Calculated properties

ZnSiN2 (zinc silicon nitride) [R-3m, no. 166] (+1.8% [0001]/[11-20] shear strain) was studied in SevenNet-0 (machine-learned potential), where its energy relative to the unstrained cell equals -0.141 meV/atom and its shear stress equals -0.241 GPa.
Within CHGNet 0.3.0 (machine-learned potential), SnS2 (tin(IV) sulfide) [Fd-3m, no. 227] (+1% biaxial (001) strain at constant perpendicular cell length) is found to have an energy relative to the unstrained cell of 0.845 meV/atom and a mean in-plane stress, positive in tension of 0.499 GPa.
Within PET-OMAD-S (machine-learned potential), Zn3CdS2Te2 [Cmm2, no. 35] (+1.5% axial strain in the [001] direction) is found to have an energy relative to the unstrained cell of 0.715 meV/atom and a uniaxial stress, positive in tension of 0.628 GPa.
PdAuAg6 [P4/mmm] (-0.8% biaxial strain in the (001) plane) was studied in MACE-MPA-0 (machine-learned potential), where its energy relative to the unstrained cell equals 0.662 meV/atom and its mean in-plane stress, positive in tension equals -0.761 GPa.
Within vdW-DF-C09, Ti2WHfO8 [Pm, no. 6] (+1% biaxial strain parallel to (001)) is found to have an energy relative to the unstrained cell of 1.731 meV/atom and a mean in-plane stress, positive in tension of 2.559 GPa.
Within SCC-DFTB (tight binding), R8 silicon [R-3, no. 148] (+2% biaxial strain parallel to (0001)) is found to have an energy relative to the unstrained cell of 9.178 meV/atom and a mean in-plane stress, positive in tension of 3.957 GPa.
ordered Hf0.5Zr0.5N [Pmmn, no. 59] (+1% biaxial strain parallel to (001)) was studied in DFT-PBEsol, where its energy relative to the unstrained cell equals 4.147 meV/atom and its mean in-plane stress, positive in tension equals 5.699 GPa.
GeSi2O6 [C222, no. 21] (+0.5% axial strain in the [001] direction) was studied in DFT (r2SCAN), where its energy relative to the unstrained cell equals 0.074 meV/atom and its uniaxial stress, positive in tension equals 0.432 GPa.